Computed values

The N-Bi pair (N_{i}–Bi_{Si}) in Si (charge +1, spin 1/2, about Cs symmetry, nucleus: Si with 4 Si at 2.36 Å, 9.56 Å from the atom with the most spin) was studied in PBEsol on HSE06 geometries (remark: sensitive to the k-mesh; the isotropic part lacks core polarization), where its isotropic part of the ²⁹Si hyperfine tensor equals -14.4 MHz and its anisotropic part b of the silicon-29 hyperfine interaction (where A∥ = a + 2b) equals -1.99 MHz.
The Ti-S pair (Ti_{Si}–S_{C}) in 4H-SiC (4H polytype, charge 0, spin 1, on the quasi-cubic site of C and the quasi-cubic site of Si, about C3v symmetry, nucleus: Si with 4 C at 1.81 to 1.91 Å, 3.17 Å from the atom with the most spin, mean of 6 alike) was studied in DD-PBE0 on HSE06 geometries (remark: the isotropic part lacks core polarization), where its isotropic part of the ²⁹Si hyperfine tensor equals -5.86 MHz and its anisotropic part b of the silicon-29 hyperfine interaction (where A∥ = a + 2b) equals -0.42 MHz.